Calculated properties

- Gd2HfS5 in Pnma: r²SCAN hole effective mass along c 0.49 m0, hole mass along the b-axis 0.76 m0, hole effective mass along [100] 1.0 m0
- In1 Mg3 Rh2 in No. 65: r²SCAN ε1 at 633 nm -3.4, Im(ε) at 633 nm 14
- Cl8 Ga2 Mn1 in No. 12: r2SCAN+U+rVV10 ΔE_hull 8 meV/atom, ρ 2.78 g/cm3
- CsPb2MoF8 in P-1: r2SCAN+U ΔE_hull 67 meV/atom, ρ 5.97 g/cm3, ΔHf (incl. SOC) -2.623 eV/atom
- ordered TiSe1.5S0.5 in No. 6: r2SCAN+rVV10 cell volume per atom 21.4 Å3/atom
- Pd6SiAs2 in P-62m: r²SCAN reflectance (λ = 450 nm) 53 %, reflectance (λ = 550 nm) 60 %, reflectance (λ = 633 nm) 55 %, reflectance (λ = 650 nm) 54 %
- Cs3LuSb2O6 in P-3m1: r2SCAN + spin-orbit coupling SOC-induced valence-band spin splitting 0.00 meV, α (VB spin splitting) 0.00 eV Å, energy separation of the spin-split conduction bands 0.00 meV, spin-splitting strength α in the conduction band 0.00 eV Å
- seleninyl fluoride in No. 29: r²SCAN Eg (r2SCAN, no SOC) 4.49 eV